Calculated properties

Calculations on a slab model of the (110) surface of IrMoTaTi (roughly 9 Å in thickness, outermost Ir sites occupied by Ni) with hybrid DFT (HSE06) yield an average DOS within approximately ±0.2 eV of the Fermi level of 0.547 states/eV per atom.